DFT results

* Cd2Zn2SSe3 (space group P3m1): GGA-PBEsol (remark: without LO-TO splitting) highest Γ-point phonon frequency 310 cm-1